{"compound": "antifluorite dimagnesium plumbide", "system": "r²SCAN-relaxed geometry", "method": "B3LYP", "calculated energy band gap [eV]": 0.61}
{"compound": "monoclinic KBaB5O9", "space_group": "No. 14", "system": "r²SCAN-relaxed geometry", "method": "B3LYP", "calculated energy band gap [eV]": 7.06}
{"compound": "HoPO4", "space_group": "I41/amd", "method": "B3LYP", "remark": "4f levels left out", "calculated energy band gap [eV]": 8.20}
{"compound": "LiSrAl3N4", "space_group": "P-1", "system": "on the r2SCAN structure", "method": "an optimally tuned hybrid with spin-orbit coupling", "calculated energy band gap [eV]": 4.68, "lab value": "optical gap = 4.7 eV"}
{"compound": "alpha-beryllia", "system": "r²SCAN-relaxed geometry", "method": "evGW0", "calculated energy band gap [eV]": 11.51, "lab value": "band gap = 10.5 eV"}
{"compound": "orthorhombic Cs2Ba3(P2O7)2", "space_group": "No. 19", "method": "HSEsol", "calculated energy band gap [eV]": 6.62}
{"compound": "cubic germanium monotelluride", "space_group": "No. 225", "method": "B3LYP", "calculated energy band gap [eV]": 1.22, "lab value": "GeTe (R3m): optical gap = 0.5 eV"}
{"compound": "orthorhombic cesium holmium zinc telluride CsHoZnTe3", "space_group": "No. 63", "system": "cell and ions relaxed in r2SCAN+rVV10", "method": "B3LYP", "remark": "4f levels left out", "calculated energy band gap [eV]": 2.50, "lab value": "band gap = 2.12 eV (approximate value)"}